DFT results

Crystal & Space group & Method & Calculated E$_{gap}$ [eV] \\
\hline
YSnF$_7$ & P2$_1$ & HSE06 & 7.49 \\
Sr$_5$(AsO$_4$)$_3$F & P6$_3$/m & HSE06 & 6.10 \\